First-principles data

B2GP-PLYP-D3(BJ)//ωB97X-D3(BJ) predicts that gaseous Fe(CO)4(CNMe) (name: tetracarbonyl(methyl isocyanide)iron) (remark: not checked against measurements; the double hybrid and the other functionals disagree; spin-contaminated) has an AEA to a weakly bound anionic complex of fragments of -1.12 eV.

ωB97M-V//ωB97X-D3(BJ) gives gaseous Si(GeH3)(OMe)3 (name: (germyl)trimethoxysilane) (remark: not checked against measurements; the ion is at best metastable) an AEA of -0.58 eV and a negative-ion vertical detachment energy of 0.84 eV.

B2GP-PLYP-D3(BJ)//ωB97X-D3(BJ) gives gaseous SiEt2Cl (name: chlorodiethylsilicon) an AEA of 1.52 eV.

ωB97M-V//ωB97X-D3(BJ) gives gaseous LuI (name: lutetium monoiodide) (remark: not checked against measurements; includes a large, rough spin-orbit shift; more diffuse functions might bind the anion more) an AEA of 0.30 eV.

B2GP-PLYP-D3(BJ)//ωB97X-D3(BJ) gives gaseous SnMe3(OSiH3) (name: trimethyl(siloxo)tin) (remark: not checked against measurements; the ion is at best metastable; a dipole-bound anion wouldn't show in this basis) an AEA of -0.11 eV.

ωB97M-V//ωB97X-D3(BJ) gives gaseous ScCl2(NCMe) (name: (acetonitrile)dichloroscandium) (remark: not checked against measurements) an adiabatic EA with rearrangement of the anion of 3.47 eV.

ωB97M-V//ωB97X-D3(BJ) predicts that gaseous SiH(NHMe) (name: hydrido(methylamido)silicon) (remark: not checked against measurements; more diffuse functions might bind the anion more; the ion is at best metastable) has an AEA of -0.12 eV and a negative-ion vertical detachment energy of 0.10 eV.

B2GP-PLYP-D3(BJ)//ωB97X-D3(BJ) predicts that gaseous EtCp (name: ethylcyclopentadienyl radical) has an AEA of 1.73 eV.

PBE0-D3(BJ)//ωB97X-D3(BJ) predicts that gaseous Nb(NMe2)4 (name: tetrakis(dimethylamido)niobium) (remark: not checked against measurements; a ground state's spin is unsure; the ion is at best metastable) has an AEA of -0.31 eV and a negative-ion vertical detachment energy of 0.08 eV.

ωB97M-V//ωB97X-D3(BJ) predicts that gaseous acac (name: the neutral radical of the acetylacetonato ligand) has an AEA of 2.71 eV.

CCSD(T)//ωB97X-D3(BJ) gives gaseous RuI4 (name: ruthenium tetraiodide) (remark: not checked against measurements; a ground state's spin is unsure) an AEA of 3.68 eV.

PBE0-D3(BJ)//ωB97X-D3(BJ) predicts that gaseous AlCl3(thf) (name: trichloro(tetrahydrofuran)aluminium) (remark: not checked against measurements; the ion is at best metastable; a dipole-bound anion wouldn't show in this basis) has an AEA to a weakly bound anionic complex of fragments of 0.21 eV.